Computed values

| Compound | Symmetry | Theory | Heat of formation [eV atom⁻¹] |
|---|---|---|---|
| CaMnN₂ | No. 43 | r2SCAN meta-GGA | -0.8 |